Simulation summary

## 4H-silicon carbide [P63mc, no. 186], vanadium at the Si position paired with B at the Si position, 4H polytype, charge -1, spin 1/2, on the hexagonal site of Si and the quasi-cubic site of Si, about C1 symmetry, nucleus: Si with 4 C at 1.86 to 1.89 Å, 3.09 Å from the atom with the most spin
PBEsol on HSE06 geometries results
remark: the isotropic part lacks core polarization
²⁹Si a_iso: -45.6 MHz
anisotropic ²⁹Si hyperfine constant b (A∥ = a + 2b): -1.91 MHz

## silicon-I, Ti interstitial (Ti(i)), charge 0, spin 1, about C3v symmetry, nucleus: Si with 4 Si at 2.35 to 2.36 Å, 4.52 Å from the atom with the most spin, mean of 3 alike
hybrid DFT (HSE06) results
remark: the ground state is unsure; the isotropic part lacks core polarization
²⁹Si a_iso: 10.8 MHz
anisotropic ²⁹Si hyperfine constant b (A∥ = a + 2b): -0.17 MHz